HISS run on TiSi5C6 (P3m1) finished: lowest optical phonon at the zone centre (negative if imaginary) = 87.56 cm⁻¹
SevenNet-0 (machine-learned potential) run on ZrV2B2 (I4/mmm) finished: lowest optical phonon at the zone centre (negative if imaginary) = 128.8 cm⁻¹
DFT-PBEsol run on LiTaRuPb (F-43m) finished: lowest optical phonon at the zone centre (negative if imaginary) = 134.0 cm⁻¹, mean electronic relative permittivity = 23.87, long-wavelength refractive index (mean over directions) = 4.886, birefringence (extraordinary less ordinary index) = 0.000
DFT-r2SCAN run on Fe2Pd3Zn (P4/mmm) finished: lowest optical phonon at the zone centre (negative if imaginary) = 79.79 cm⁻¹
DFT-HSE06 run on KRhSe2 (R3m) finished: lowest optical phonon at the zone centre (negative if imaginary) = 97.50 cm⁻¹
DFT-HSE06 run on ScZrRuFe (F-43m), ε_biax = -0.75% in the (001) plane finished: lowest optical phonon at the zone centre (negative if imaginary) = 202.8 cm⁻¹
DFT-HSE06 run on IrCuZnAl (I-4m2), same cell size and shape as IrCuZnGa finished: lowest optical phonon at the zone centre (negative if imaginary) = 93.79 cm⁻¹
HISS run on Ti2Zn (P6_3/mmc) (remark: doubtful: a missing or small moment may come from starting with too little spin, or none) finished: lowest optical phonon at the zone centre (negative if imaginary) = -359.5 cm⁻¹
DFT-PBEsol run on V2B3 (Cmcm), ε_biax = -1% in the (001) plane finished: lowest optical phonon at the zone centre (negative if imaginary) = 203.6 cm⁻¹
DFT-PBEsol run on β-MoGe2 (I4/mmm) finished: lowest optical phonon at the zone centre (negative if imaginary) = 192.1 cm⁻¹
BEEF-vdW run on Li2CdI4 (I-42m) (remark: doubtful: the result may have an error that comes from the set-up or the analysis) finished: lowest optical phonon at the zone centre (negative if imaginary) = -40.19 cm⁻¹
DFT-HSE06 run on AuCu4 (I4/mmm) finished: lowest optical phonon at the zone centre (negative if imaginary) = 101.0 cm⁻¹
DFT-PBEsol run on Mg3BeN2O (P4/mmm) finished: lowest optical phonon at the zone centre (negative if imaginary) = 177.9 cm⁻¹, mean electronic relative permittivity = 4.787, long-wavelength refractive index (mean over directions) = 2.188
DFT-HSE06 run on MgZn3Si4As8 (P1) finished: lowest optical phonon at the zone centre (negative if imaginary) = 62.98 cm⁻¹
PET-OMat-S (machine-learned potential) run on Zn6HgS6Se (R3m) finished: lowest optical phonon at the zone centre (negative if imaginary) = 26.21 cm⁻¹
PET-OMat-S (machine-learned potential) run on La2AsTe (R-3m) finished: lowest optical phonon at the zone centre (negative if imaginary) = 95.17 cm⁻¹